HfZrSi2O8 (I-4m2), at 20 GPa by PBEsol => theoretical minimum direct band gap 5.650 eV
Cu2InGaO4 (P-3m1) by PBEsol => theoretical minimum direct band gap 1.063 eV
LaYO2F2 (R3m) by HSE06 => theoretical minimum direct band gap 6.185 eV
rock-salt LiCl (Fm-3m), +2% biaxial strain in the (001) plane by PBEsol => theoretical minimum direct band gap 6.117 eV [experiment: unstrained LiCl (rock-salt, Fm-3m): band gap 9.5 eV (approximate)]